Within r2SCAN on HSE06 geometries, a Mg dopant on a Ga site neighboring a Mg dopant on a Ga site in zinc-blende gallium(III) phosphide (charge -1, spin 1/2, about C2v symmetry, nucleus: Ga with 4 P at 2.31 to 2.37 Å, 2.31 Å from the atom with the most spin, mean of 2 alike) (remark: probably depends on the cell's size; the isotropic part lacks core polarization; in a test radical the isotropic part was over 25% off the all-electron value) is found to have an A_iso(⁶⁹Ga) of -36.3 MHz and an anisotropic part (A∥ − a_iso)/2 of the ⁶⁹Ga hyperfine interaction of -1.39 MHz.

Within transition-state theory on RPBE//r2SCAN+rVV10, the reaction O-Pd(acac)* + HCOOH → O-Pd(O2CH)* + Hacac (co-reactant's ligand exchange; following O-H* + Pd(acac)2 → O-Pd(acac)* + Hacac; the grafted Pd is bonded to one O and one OH of the surface) on α-cristobalite SiO2(101) slab with 4.9 single Si–OH groups per square nanometer of surface (in-plane supercell area of 1.63 nm²) (remark: r2SCAN+rVV10 missed its lab check on barriers) is found to have a log10(r/s⁻¹) per free site from the gas at 1 Torr and 100 °C of -12.3, a log10(r/s⁻¹) per free site from the gas at 1 Torr and 200 °C of -9.5, a log10(r/s⁻¹) per free site from the gas at 1 Torr and 300 °C of -7.7, a log10(r/s⁻¹) per free site from the gas at 1 Torr and 400 °C of -6.4, a log10 of the first-order rate constant in s⁻¹ for barrier crossing from the adsorbed state at 100 °C of -3.0 and a log10 of the first-order rate constant in s⁻¹ for barrier crossing from the adsorbed state at 200 °C of 0.3.

acetone adsorbed on Si(111), with one H on each top Si atom (coverage 0.87 per nm², reacted: C3H7O (with H from the surface, on Si)) was studied in RPBE-D3//r2SCAN+rVV10 (remark: not checked against measurements; other products may be lower), where its adsorption energy with surface reaction, referenced to the gas-phase molecule (exothermic negative) equals -1.36 eV.

Within binary-encounter-Bethe (BEB) theory on Hartree-Fock orbitals with an ωB97M-V threshold, gaseous NHMe (name: methylaminyl radical) (remark: not checked against measurements; its ionization threshold is unsure) is found to have a Maxwellian-averaged ionization rate coefficient at an electron temperature of 2 eV of 7.4e-17 m³/s.

Within r2SCAN + one-dimensional multiphonon theory with HSE06 coupling, a Fe dopant on a Sn site in rutile stannic oxide (space group P42/mnm) (μ_tot(q = 0) = 4 μB, μ_tot(q = -1) = 5 μB) (remark: other routes probably dominate; such values missed their lab check badly, and real capture can be far faster) is found to have a σ_n(T = 300 K) for direct multiphonon capture of an electron at a defect of charge 0 of 4.7e-19 cm² and a direct multiphonon hole capture cross-section at 300 K, charge state -1 of 2.8e-17 cm².

Within HSE06//r2SCAN+rVV10, the removal of one surface atom as SiF(g) on hexagonal 4H-SiC(11-20), initially bare, with F adsorbed at 1.9 per nm² (surface area of 1.07 nm² per cell) (remark: not checked against measurements; an upper bound) is found to have an energy of removal at the most favourable site found, using surface ligands where any are needed of 5.81 eV.

Within r2SCAN ΔSCF on r2SCAN+rVV10 geometries, a C atom (in C8H24N4Ta; bonded to 3 H and N; one of 8 alike) of reacted Ta(NMe2)5 (split into C8H24N4Ta (on Al and O) and C2H6N (on Al)) on Al2O3(0001) (α phase, clean surface) (adsorbed at a surface density of 0.73 × 10¹⁴ per cm²) (remark: not checked against measurements; other products may be lower) is found to have a ΔBE(C 1s) referenced to C with 3 H neighbors and one N neighbor in gaseous Ta(NMe2)5 of 0.24 eV.

A Zn atom (bonded to 4 O; 3.03 Å from the defect) at interstitial H (charge -1; as a hydroxyl; nearest metals Zn at 2.4 Å, Zn at 2.5 Å, Ga at 2.6 Å, Ga at 2.8 Å and Zn at 3.0 Å) in amorphous oxide of Ga and Zn in the atomic ratio 1:1 was studied in HSE06 on r2SCAN geometries (remark: such values missed their lab check; a learned potential made the glass; metals trap two of the electrons; includes a lasting rearrangement of the glass), where its ⁶⁷Zn NMR quadrupolar coupling parameter C_Q equals 28.5 MHz.